Calculated properties

Task: estimate the r2SCAN+rVV10 result for In1 Na1 Se4 Y2 in P2/c.
Answer: E<sub>form</sub> -1.7 eV/atom

Task: estimate the r²SCAN result for Li1 O2 Ru1 in Pnnm (remark: the magnetic order is undecided).
Answer: largest atomic magnetic moment 0.15 μ_B, J<sub>s</sub> 0.08 T, magnitude of the spin polarization at the Fermi level 7 % and energy of the lowest non-ferromagnetic order relative to the ferromagnetic state 0.0 meV per magnetic atom

Q: What does r²SCAN give for ReSi in P213?
A: The bulk modulus B is 266 GPa.

Task: estimate the r²SCAN result for B3 Fe1 Mo1 in Cmcm.
Answer: magnetic moment 0.0 μ_B/atom